Simulation summary

Calculations on AuBaP in P6_3/mmc with r²SCAN+SOC (remark: The undoped crystal's own electrons and holes change the coefficient by 10 μV/K or more up to 10²⁰ per cm³ at 300 K, up to 10²⁰ at 600 K and up to 10²⁰ at 900 K, and the second set's often at heavier doping and lower temperature too. Those values, of which some even have their sign reversed, hang on the overlap, and on giving electrons and holes the same relaxation time. r2SCAN can close a real gap) yield an intrinsic Seebeck coefficient at room temperature with DOS scattering of -3 uV/K.